Calculated properties

According to r2SCAN+rVV10, RbBa₂ThAs₃ [No. 9] has an E_form of -1.20 eV atom⁻¹.
At the r2SCAN+rVV10 level, Cs₂NiI₄ [No. 63] shows a volume per atom of 42.1 Å^3/atom.